First-principles data

Task: estimate the ωB97X-D3(BJ) result for the exit-channel complex of the gas-phase protolysis Hf(N(CH<sub>3</sub>)<sub>2</sub>)4 + HCOOH ⟶ Hf(N(CH<sub>3</sub>)<sub>2</sub>)3(HCOO) + HN(CH<sub>3</sub>)<sub>2</sub> (S = 0).
Answer: entropy at 298 K and 1 bar relative to the separated reactants -189.1 J/(mol K) and total Hirshfeld charge on the first reactant's atoms 0.14 e

Q: What does r2SCAN meta-GGA give for C interstitial migration in hexagonal rhenium (Re) in P6<sub>3</sub>/mmc, hexagonal (remark: this method missed its lab check on diffusivities)?
A: The migration barrier for diffusion within the (001) plane (without zero-point energy) is 2.47 eV and the migration barrier for diffusion within the (001) plane (with zero-point energy) is 2.42 eV.

Q: What does r2SCAN+rVV10//rev-vdW-DF2 give for the reaction HCOOH* → HCO* + OH* on Ru(10-15) precovered with 1.2 dmpd per nm² (1.69 nm² cell, dmpd: 2,4-dimethylpentadienyl) (remark: not checked against measurements)?
A: The reaction energy (each species adsorbed separately) is -1.21 eV.

Task: estimate the ωB97X-D3(BJ) result for the formation of Rh(GeH<sub>2</sub>Cl)(CO)<sub>2</sub> from RhCl(CO)<sub>2</sub> and GeH<sub>2</sub> via gas-phase insertion (remark: the bond is only partly broken in the product).
Answer: reaction entropy at 298 K and 1 bar -167.5 J/(mol K) and zero-point contribution to the reaction enthalpy 13.7 kJ/mol

Task: estimate the r2SCAN meta-GGA result for wurtzite CdSe (P63mc) with Al on 6.25% of the Cd sites (1.1×10²¹ cm⁻³) (periodic array of neutral dopants, at the undoped r2SCAN+rVV10 lattice, no spin-orbit coupling) (remark: the same calculation in HSE06 missed its lab check; the Fermi level is uncertain).
Answer: Fermi level above the valence band edge 2.511 eV and rise of the absorption edge 1.448 eV

Task: estimate the rev-vdW-DF2 result for Zn in place of one Ta atom 3.3 Å below the N-terminated ε-TaN(10-11) surface (remark: this method missed its lab check on pure metals).
Answer: substitution energy (Zn taken from solid Zn, Ta returned to solid Ta) 3.46 eV

Task: estimate the HSE06 on r2SCAN geometries result for bulk ZnO (P63mc) in which manganese occupies 2.78% of the zinc positions (impurity density 1.2×10²¹ cm⁻³) (neutral dopants arranged periodically, fixed undoped r2SCAN cell, without spin-orbit interaction) (remark: not checked against measurements).
Answer: magnetic moment per dopant 5 μB, magnetic moment on Mn 4.50 μB and magnetic moment on Mn's neighbors 0.16 μB

Task: estimate the r2SCAN+rVV10 on rev-vdW-DF2 geometries result for an ordered monolayer of the phosphonic acid C6H7O3P (R-PO(OH)2 → RPO3* + H2, R = phenyl) on bare (111)-oriented silver surface (remark: this kind of calculation missed its lab check).
Answer: packing density with the lowest energy per molecule (out of 3.47, 3.97 and 4.63) 3.47 molecules/nm²

Q: What does HSE06 hybrid DFT give for the Cr<sub>Si</sub> defect in zinc-blende carborundum (3C polytype, charge 0, spin 1, about Td symmetry, nucleus: Cr with 4 C at 1.95 Å, part of the defect and with the most spin)?
A: The net spin on the atom (in its Voronoi cell) is 2.204 electrons, the net s spin on the atom (in its PAW sphere) is 0.022 electrons, the net p spin on the atom (in its PAW sphere) is -0.010 electrons and the net d spin on the atom (in its PAW sphere) is 2.177 electrons.

Task: estimate the RPBE + transition-state theory with r2SCAN vibrations result for tetragonal tungsten silicide (WSi<sub>2</sub>) in I4/mmm, tetragonal (0.2 at% Si above stoichiometry) (remark: the same calculation in r2SCAN missed its lab check on diffusion in compounds; may not be converged with the cell's size; a lower path may exist).
Answer: Arrhenius activation energy at 300 °C of the net-transport (not tracer) diffusivity of Si (along c) 3.70 eV, log10 of the net-transport (not tracer) diffusivity of Si in cm²/s at 100 °C (along c) -49.3, log10 of the net-transport (not tracer) diffusivity of Si in cm²/s at 300 °C (along c) -31.9 and log10 of the net-transport (not tracer) diffusivity of Si in cm²/s at 400 °C (along c) -27.1

Q: What does r2SCAN with semicore states give for an O atom (bonded to 2 In and 1 Ga at 1.81 to 2.14 Å) in amorphous oxide of In and Ga in the atomic ratio 2:1 (pristine structure from quench run 7) (remark: such values missed their lab check; a learned potential made the glass)?
A: The quadrupole coupling C_Q of ¹⁷O is 5.69 MHz.

Task: estimate the RPBE//rev-vdW-DF2 result for chd adsorbed on Ir(111) precovered with 2.5 Me-amd per nm² (1.61 nm² cell, Me-amd: N,N'-dimethylacetamidinate, chd: 1,3-cyclohexadiene) (remark: the same calculation in rev-vdW-DF2 missed its lab check on clean surfaces; the clean surface's cell may differ in width).
Answer: change in adsorption energy from the clean surface (positive if weaker) 1.77 eV

Q: What does rev-vdW-DF2 give for the reaction Co(acac)2* → Co(acac)* + acac* on Co/Si-terminated CoSi(100) precovered with 1.9 acac per nm² (1.56 nm² cell, acac: acetylacetonate) (remark: this method missed its lab check on clean surfaces' barriers; a lower path may have been missed; only an estimate, as no saddle converged)?
A: The activation barrier from the adsorbed reactant is 2.65 eV and the energy of the transition state relative to the gas-phase reactant is 1.65 eV.

Q: What does ωB97M-V/C-PCM//B3LYP-D4 give for the aqueous-phase reaction of F⁻ with SiH(SiH<sub>3</sub>)<sub>2</sub>-SiH<sub>3</sub> (Si cluster model) that breaks the Si-Si bond (microsolvated by 4 extra waters, 1 mol/L etchant, associative route) (remark: this method missed its lab check)?
A: The Gibbs energy of the product complex relative to the separated reactants (25 °C) is -23.8 kJ/mol.

Q: What does ωB97M-V//ωB97X-D3(BJ) give for the gas-phase reaction GaH(C<sub>2</sub>H<sub>5</sub>)<sub>2</sub> + H<sub>2</sub> → GaH<sub>2</sub>(C<sub>2</sub>H<sub>5</sub>) + C<sub>2</sub>H<sub>6</sub>?
A: The Eckart tunneling factor at the highest transition state (100 °C) is 6.5, the Eckart tunneling factor at the highest transition state (200 °C) is 2.7, the Eckart tunneling factor at the highest transition state (300 °C) is 1.9 and the Eckart tunneling factor at the highest transition state (400 °C) is 1.6.

Q: What does ωB97M-V/SMD//B3LYP-D4 give for the aqueous cleavage of the Si-O bond of Si-OH at a corner of the cube Si8O12, whose other corners bear H (a cluster model of SiO2) by water (in neat water with 3 additional explicit waters, associative route) (remark: this method missed its lab check; in ωB97M-V/SMD it lies below a neighboring minimum, so is no barrier from that side)?
A: The Gibbs energy of the second transition state relative to the separated reactants (2 H transfers, 25 °C) is 91.0 kJ/mol and the Gibbs energy of the third transition state relative to the separated reactants (2 H transfers, 25 °C) is 89.0 kJ/mol.